First-principles data

Compound; Symmetry; System; Functional; Remark; Result
a-InGaZnO₄ (cooling rate 270 K/ps); -; O atom (neighbours Ga at 1.86 Å (which has 4 O), Zn at 1.96 Å (4 O), In at 2.31 Å (6 O), In at 2.35 Å (5 O)), defect-free quenched configuration #3, spectral broadening 1 eV, measured ZnO peak used as the energy calibration standard; r²SCAN with half a core hole; "such values missed their lab check; a learned potential made the glass"; "onset energy of the oxygen K-edge NEXAFS spectrum at the 0.25 Mb level 532.12 eV; center of gravity of the O K-edge absorption from 528 to 548 eV 538.60 eV; position of the 1st of 4 absorption peaks at the O K edge 535.6 eV; energy of the 2nd of 4 peaks in the O K-edge XANES 537.6 eV; energy of the 3rd of 4 peaks in the O K-edge XAS spectrum 541.4 eV; O K-edge XAS peak position (4th of 4 peaks) 545.6 eV"
3C-GaP; -; H_P center, neutral, off-site H, vacancy–interstitial-like, defect concentration 1×10²⁰ cm⁻³, 300 K, RTA; r²SCAN + T-matrix and Boltzmann transport; this method missed its lab check; "phonon frequency at 50% cumulative lattice thermal conductivity 1.2 THz; phonon MFP at 50% thermal conductivity accumulation 710 nm"
Ir(110) substrate with a pseudomorphic Mo coating; -; -; RPBE; the same calculation in r2SCAN+rVV10 missed its lab check on wetting; "energy change per atom on transferring metal from its unstrained bulk to monolayer 1 (negative when it wets) -0.31 eV; film growth energy per atom for monolayer 2, referenced to the relaxed bulk metal 0.39 eV; film growth energy per atom for monolayer 3, referenced to the relaxed bulk metal 0.19 eV; energy per unit area to cover the bare substrate with one monolayer taken from the bulk metal -0.47 J/m2; Eb(1 ML) = (E_slab + N E_atom − EML/slab)/N 5.96 eV; burial energy per atom of the first monolayer, below the substrate's top layer -0.48 eV"
selenium–strontium neutral-atom pair in isolation; -; lowest-energy electronic solution found, vs. two non-interacting atoms; scalar-relativistic Hartree-Fock; not checked against measurements; "pair potential V(r) at r = 0.3 Å 8268.5 eV; pair potential V(r) at r = 0.35 Å 5602.9 eV; pair potential V(r) at r = 0.4 Å 3881.0 eV; pair potential V(r) at r = 0.45 Å 2780.4 eV; pair potential V(r) at r = 0.5 Å 2066.1 eV; pair potential V(r) at r = 0.6 Å 1132.5 eV"
Si₃N₄; P6₃/m, hexagonal; β-Si₃N₄ structure, (11-20)[0001] shear, other stress components relaxed; r²SCAN; -; "τ_true(γ = 1.4%) 1.54 GPa; τ_true(γ = 3.5%) 3.84 GPa; τ_true(γ = 7%) 7.58 GPa; τ_true(γ = 10.5%) 11.1 GPa; τ_true(γ = 14%) 14.5 GPa; τ_true(γ = 17.5%) 17.6 GPa"
molybdenum–tellurium neutral-atom pair in isolation; -; lowest-energy electronic solution found, vs. two non-interacting atoms; scalar-relativistic LDA; not checked against measurements; "pair potential V(r) at r = 0.35 Å 8466.2 eV; pair potential V(r) at r = 0.4 Å 5811.5 eV; pair potential V(r) at r = 0.45 Å 4174.8 eV; pair potential V(r) at r = 0.5 Å 3103.9 eV; pair potential V(r) at r = 0.6 Å 1782.4 eV; pair potential V(r) at r = 0.7 Å 1028.5 eV"
β-Ga₂O₃; C2/m, monoclinic; Zr_Ga–C_O center, net charge -1, Ga and O sites with coordination numbers 6 and 4 respectively, defect symmetry C1; RPBE at r²SCAN's lattice; -; average C–Ga bond length over 2 bonds to the defect C 1.892 Å
OH-terminated α-cristobalite SiO₂(101) bearing 4.9 single Si–OH groups per square nanometer; -; "surface O atom (bonded to Si, and to Zr of the adsorbate; 0.4 Å below the adsorbate-free surface's top heavy atom) beside the adsorbed product of the step O-H* + Zr(NEtMe)4 → O-Zr(NEtMe)3* + HNEtMe, coverage = 0.61/nm2"; PBEsol ΔSCF on r²SCAN+rVV10 geometries; "its lab check passed, but had no case like this; the product may have lower forms"; "O 1s binding energy (referenced to the vacuum level of the adsorbate-free surface, calibrated to one measured line) 536.22 eV; ΔEB(O 1s) relative to the substrate line -1.72 eV"
splitting of the Si–N linkage of Si(OSiH₃)₃-NHSiH₃ (a molecular model of silicon oxynitride) by the HF₂⁻ anion in aqueous media; -; microsolvated by 3 extra waters, 1 mol/L etchant, associative route; PBE0-D3(BJ)/SMD//B3LYP-D4; this method missed its lab check; "Gibbs free energy of the reactant complex relative to the separated reactants at 25 °C 29.7 kJ mol⁻¹; activation free energy from the separated reactants to the first transition state (Si–F bond formation) at 25 °C 54.5 kJ mol⁻¹; free energy of intermediate 1 (adduct) at 25 °C with respect to the separated reactants 37.3 kJ mol⁻¹; G(TS2) − G(separated reactants) for H transfer at 25 °C 48.4 kJ mol⁻¹; G_rel of intermediate 2 (adduct, 25 °C, reference: reactants at infinite separation) 20.4 kJ mol⁻¹; G(TS3, Si-N breaking) − ΣG(isolated reactants) at 25 °C 33.2 kJ mol⁻¹"
clean Mo(110) surface; -; "O atom (in C5MoO5; bonded to C, and to 3 Mo of the surface) of the adsorbed product of the step Mo(CO)6 → Mo(CO)5* + CO*, coverage = 0.89/nm2"; PBEsol ΔSCF on r²SCAN+rVV10 geometries; "its lab check passed, but had no case like this; the product may have lower forms"; Fermi-referenced O 1s XPS binding energy calibrated to a single measured peak 531.97 eV
Si₂N₂O; Cmc2₁, orthorhombic; V_O–N_O center, charge +2, spin 1/2, about Cs symmetry, nucleus: N with 2 Si at 1.68 Å, part of the defect and with the most spin; r²SCAN on HSE06 geometries; in a test radical the isotropic part was over 25% off the all-electron value; "¹⁴N Fermi contact hyperfine constant 48.1 MHz; nitrogen-14 anisotropic hyperfine parameter (A∥ − a)/2 36.3 MHz"
an isolated pair of neutral Sc and Ir atoms; -; lowest electronic state found, relative to the separate atoms; scalar-relativistic PBE0; not checked against measurements; "pair potential V(r) at r = 0.7 Å 667.3 eV; pair potential V(r) at r = 0.8 Å 382.9 eV; pair potential V(r) at r = 0.9 Å 224.1 eV"
gaseous dicarbonyl(cyclopentadienyl)cobalt (CoCp(CO)2); -; Co atom (bonded to 7 C), isolated gas-phase molecule; RPBE ΔSCF on r²SCAN+rVV10 geometries; "its calibration, in a metal, may not carry over; less sure for a transition metal in a compound"; Co 2p3/2 BE (vs. E_vac, one-point calibration to experiment) 786.33 eV
AlI* + H* → Al* + HI* on Al/Sc-terminated Al₃Sc(111); -; -; RPBE//rev-vdW-DF2; only an estimate, as no saddle converged; barrier height from the separately adsorbed reactants 2.11 eV
formation of cyclo[CCHCH(O)CH₂CH₂CH]* and H* from cyclo[CH(O)CH₂CH₂CHCHCH]* on the Ru(0001) facet; -; -; RPBE//rev-vdW-DF2; -; forward activation barrier from the adsorbed reactant 0.57 eV
the reaction Al(C2H5)3Cl* + Rh(PF3)2* → Al(C2H5)2Cl* + Rh(C2H5)(PF3)2* on Al/Rh-terminated RhAl(110); -; -; rev-vdW-DF2; this method puts whole depositions too far uphill; reaction energy E_rxn, non-interacting separate adsorbates -0.41 eV
AuCu3-type YTl3; Pm-3m; r2SCAN structure; r²SCAN + Boltzmann transport with a constant mean free path; not checked against measurements; "relative resistivity change in a transverse magnetic field (orbital effect, averaged over three axes, B times mean free path of 100 T nm) 3.5 %; relative resistivity change in a transverse magnetic field (orbital effect, averaged over three axes, B times mean free path of 1000 T nm) 55 %; orbital magnetoresistance with field parallel to current (average of three axes, B times mean free path = 100 T nm) 1.9 %; orbital magnetoresistance with field parallel to current (average of three axes, B times mean free path = 1000 T nm) 29 %"
zinc-blende SiGe; F-43m; Cd on Si's site, an ordered alloy, net spin 1 μB at charge -1 and 0 μB at charge -2; DD-r²SCAN + one-dimensional multiphonon theory with HSE06 coupling; "from an extrapolated curve; other routes probably dominate; such values missed their lab check badly, and real capture can be far faster"; electron capture cross-section σn at 300 K via direct multiphonon emission, defect charge q = -1 before capture 5.9e-21 cm²
C-doped polar orthorhombic HfO₂ (Pca2₁) with C on 6.25% of cation sites; -; fully relaxed, single Hf₃₀C₂O₆₄ SQS; HSE; -; "mean static dielectric constant at fixed strain 19.8; clamped static relative permittivity along a (long axis) 17.9; constant-strain static dielectric constant, b-axis component 20.0; εc at fixed strain (static, polar axis) 21.7"
Al₇GaN₈; Cm, monoclinic; Znᵢ center, ordered alloy; HSE; "a lower state may be missing; this method missed its lab check"; maximum stable charge state 2 e
gas-phase dissociative electron attachment e⁻ + SnF4(NMe3) → SnF4⁻ + NMe3; -; -; ωB97M-V//ωB97X-D3(BJ); not checked against measurements; thermochemical threshold at 0 K -1.00 eV
the reaction Mo(NH2)(CO)5* → Mo(CO)5* + NH2* on Mo/N-terminated β-Mo2N(001); -; -; rev-vdW-DF2; -; "molybdenum-nitrogen distance in the activated complex (bond being broken) 3.40 Å; modulus of the imaginary harmonic frequency of the transition structure on a rigid slab 180 cm⁻¹; net QTAIM charge on the adsorbate in the transition state -1.81 e; zero-point vibrational energy correction to the forward reaction barrier -0.06 eV"
bare W(110); -; "MoCl5 adsorbed on a full inhibitor layer of diethyl sulfide (bound by Et2S → C2H5S* + C2H5*; 2.7 per nm²), less one molecule per cell,, 1.48 nm² cell, gas at 10 Pa"; transition-state theory on optB88-vdW//r²SCAN+rVV10; "not checked against measurements; the inhibitors move aside, over an unknown barrier; with estimated vibrations"; log10 θeq of the intact molecule at 400 °C, neglecting reactions 0.0
alpha-TeO2; P41212; W on Te's site; DD-RSH-CAM; -; "distance between W and its nearest neighbor O in the +2 charge state 1.70 Å; W dopant offset from the lattice site at q = +2 0.11 Å; distance between W and its nearest neighbor O in the 0 charge state 1.71 Å; W dopant offset from the lattice site at q = 0 0.13 Å"